| Compound | Space group | Case | Functional | Remark | Substitutional energy [eV] |
|---|---|---|---|---|---|
| LiNbO2 | P63/mmc | Au substituting for Nb, 1 in 8 | DFT (LDA) | doubtful: it includes the strain energy of another functional's geometry | 8.05 |